Computed values

The reaction PH3(g) → PH2* + H* (dissociative adsorption; PH2 goes to the B atom and H to the Ge atom) at the two atoms of one dimer (bare Ge and bare B) on clean Ge(001)-2×1 (2.56 nm² cell) was studied in RPBE//r2SCAN+rVV10 (remark: not checked against measurements), where its adsorption energy before reaction (negative if bound) equals -0.77 eV, its energy of reaction, from isolated reactants to product equals -0.87 eV and its reaction energy at the most stable site found, from separated reactants to product equals -1.19 eV.
Within ωB97M-V//r2SCAN+rVV10 with a CCSD(T) cluster correction, the reaction H(g) + NH2* → NH* + H2(g) (abstraction by a radical) at a surface Si atom on 4H-SiC(0001), otherwise H-terminated (a neighbouring Si bears H, 0.98 nm² cell) (remark: not checked against measurements) is found to have an adsorption energy before reaction (negative if bound) of 0.01 eV, a reaction energy with both reactants and products at infinite separation of 0.43 eV, an energy of the adsorbed products relative to the separated reactants, before desorption of 0.38 eV and an energy of desorption of the gaseous product of 0.05 eV.
The ligand transfer O* + CCl4 → O-CCl3* + Cl*, which hands Cl to a top Ni atom (originally bonded to 5 O) on bare NiO(100) (1.38 nm² cell) was studied in RPBE//r2SCAN+rVV10 (remark: not checked against measurements), where its adsorption energy before reaction (negative if bound) equals 0.40 eV and its reaction energy from the separated reactants to the product, at the best site found equals -0.40 eV.
Within HSE06-D3(BJ)//r2SCAN+rVV10 with a ωB97M-V cluster correction, the reaction Si-H* + Al(OMe)3 → Si-Al(OMe)2* + MeOH (ligand exchange on a hydrogen-ended surface) on (2×1) dimer reconstruction of silicon (100) bearing one chemisorbed hydrogen atom on each dimer atom (1.18 nm² cell) (remark: not checked against measurements) is found to have a reactant adsorption energy (negative if bound) of -0.63 eV, an E_rxn (non-interacting reactants to non-interacting products) of 0.62 eV, a reaction energy ΔEr before product desorption, referenced to the separated reactants of -0.58 eV and a volatile by-product desorption energy of 1.19 eV.
The etch step (*Ge)(*GeH)GeF2 + H2O(g) → (*Ge)GeF2(OH) + *GeH2 (H2O breaking the Ge-Ge chain bond; once the site has reacted with 1 HF) on H-terminated Ge(110) (one H per surface Ge atom) (1.36 nm² cell) was studied in HSE06-D3(BJ)//r2SCAN+rVV10 (remark: not checked against measurements), where its reactant adsorption energy (negative if bound) equals -0.27 eV and its ΔE_rxn from isolated reactants to product equals 0.46 eV.
Within RPBE//r2SCAN+rVV10, the reaction NH3(g) → NH2* + H* (dissociative adsorption; NH2 goes to the Ga atom and H to the N atom) at two bonded surface atoms (bare Ga and bare N) on Si-substituted bare GaN(101̄0) (single Si, nearest same-type top-layer site not bonded to the reaction site) (1.32 nm² cell) (remark: not checked against measurements; the adsorbed state is at another site) is found to have an adsorption energy before reaction (negative if bound) of -1.33 eV.
Within HSE06-D3(BJ)//r2SCAN+rVV10, the reaction H2O(g) → OH* + H* (dissociative adsorption; OH goes to the In atom and H to the As atom) at two bonded surface atoms (bare In and bare As) on clean InAs(110) (1.57 nm² cell) (remark: not checked against measurements) is found to have an adsorption energy before reaction (negative if bound) of -0.82 eV and an energy of reaction, from isolated reactants to product of 0.30 eV.
Within ωB97M-V//r2SCAN+rVV10 with a CCSD(T) cluster correction, the etch step (*O)2SiF2 + Cl2(g) → (*O)SiClF2 + *OCl (Cl2 breaking the Si-O back bond) on amorphous SiO₂ film surface carrying 4.1 fluorine atoms per nm² (at a site where one Si atom starts bonded to F at 1.56, F at 1.58, O at 1.60, O at 1.61 Å, 1.45 nm² cell) (remark: not checked against measurements; one patch of a glass that a learned potential made; one site of one small amorphous model; the surface is metastable, as it has a lower form) is found to have an adsorption energy before reaction (negative if bound) of -0.37 eV and a reaction energy referenced to the separated reactants of 1.47 eV.